{"formula": "Ca12Pd6Sn", "sg": "Im-3", "xc": "r²SCAN", "Pd 4d orbital occupancy per atom": 9.7, "centroid of the occupied Pd 4d PDOS (E_F = 0) [eV]": -2.90, "Sn 5s orbital occupancy per atom": 1.8, "centroid of the occupied Sn 5s PDOS (E_F = 0) [eV]": -6.94, "Sn 5p orbital occupancy per atom": 4.4, "centroid of the occupied Sn 5p PDOS (E_F = 0) [eV]": -1.52}
{"formula": "NaLiRuO3", "sg": "C2/m", "xc": "r2SCAN shifted to the HSE06 gap", "index of refraction at 589 nm almost perpendicular to the ab-plane": 2.17, "refractive index at 589 nm for light polarized along b": 2.86, "index of refraction at 589 nm along a principal axis tilted 9° from a": 4.02}
{"formula": "SrMgZn17", "sg": "R3m", "xc": "r²SCAN", "unscreened free-carrier plasma energy ħω_p [eV]": 4.94, "lowest unscreened intraband plasma energy over electric-field directions [eV]": 4.80, "lowest bulk plasmon energy [eV]": 11.87, "plasmonic figure of merit −ε′/ε″ at 633 nm": 0.63, "solar absorptivity of the opaque material [%]": 23, "light transmittance τ_v of a 10 nm layer [%]": 11}
{"formula": "NiFe5(PO4)6", "sg": "P1", "xc": "r2SCAN+U", "calculated E_g [eV]": 0.28}
{"formula": "IrSn4", "sg": "P3_121", "xc": "r²SCAN", "Fermi-level DOS including spin-orbit effects [per eV per atom]": 0.25}
{"formula": "La2Pd5Ga", "sg": "I4mm", "xc": "r²SCAN", "reflectance at 450 nm [%]": 42, "reflectance at 550 nm [%]": 48, "reflectance at 633 nm [%]": 51, "reflectance at 650 nm [%]": 51}
{"formula": "Sc12FeIn3", "sg": "Cmmm", "xc": "r²SCAN", "magnetisation μ_0M [T]": 0.15, "spin polarisation at the Fermi level [%]": 48}
{"formula": "BaAuGe", "sg": "P63/mmc", "xc": "r²SCAN", "EFG tensor eigenvalue V_zz for Ba [×10²¹ V/m²]": -9.24, "electric field gradient asymmetry η at the barium nucleus": 0.00, "size of the Ba NMR quadrupolar coupling C_Q [MHz]": 52.7, "highest nuclear quadrupole resonance frequency of barium [MHz]": 26.4, "EFG tensor eigenvalue V_zz for Ge [×10²¹ V/m²]": -6.78, "electric field gradient asymmetry η at the germanium nucleus": 0.00}